Simulation summary

* Y$_5$Ta$_2$O$_{12}$ in C2/m: r²SCAN+rVV10 shear modulus 75 GPa, Young's modulus 195 GPa
* Ba$_5$Ru$_2$O$_9$I$_2$ in R$\bar{3}$m: r²SCAN+rVV10 shear modulus 28 GPa, Young's modulus 69 GPa
* Sc$_2$Zr$_7$O$_2$N$_8$ in R$\bar{3}$m: r2SCAN shear modulus 118 GPa, Young's modulus 300 GPa
* Zr$_2$GaN in P6$_3$/mmc: r2SCAN shear modulus 99 GPa, Young's modulus 244 GPa
* MnCo$_{10}$Al$_9$ in P1: r2SCAN shear modulus 107 GPa, Young's modulus 265 GPa
* BaThW$_4$Si$_4$C$_2$ in P4/mmm: PBEsol shear modulus 114 GPa, Young's modulus 280 GPa
* Li$_2$TiTaAl$_4$ in P4/mmm: PBEsol shear modulus 64 GPa, Young's modulus 152 GPa
* Cs11Sb3O13 in Pm: r2SCAN shear modulus 6 GPa, Young's modulus 15 GPa
* wolframite-type gallium tantalate in P2/c: r2SCAN shear modulus 95 GPa, Young's modulus 250 GPa
* Li$_3$MgMnAl$_3$O$_8$ in R$\bar{3}$m: r²SCAN+U shear modulus 104 GPa, Young's modulus 256 GPa
* BaSiBO$_4$F in Cc: r2SCAN shear modulus 49 GPa, Young's modulus 124 GPa
* In$_4$Nb$_7$Mo$_5$O$_{24}$ in Cm: r2SCAN shear modulus 25 GPa, Young's modulus 63 GPa
* orthorhombic Cu2PdPtO4 in Pnnm: r2SCAN shear modulus 45 GPa, Young's modulus 125 GPa
* CrTi2VN4 in I-4m2: r2SCAN shear modulus 186 GPa, Young's modulus 455 GPa
* CsAsS$_6$ in Pmn2$_1$: r²SCAN+rVV10 shear modulus 4.8 GPa, Young's modulus 12.7 GPa
* BaAl2ZrO6 in C2/c: r2SCAN shear modulus 66 GPa, Young's modulus 170 GPa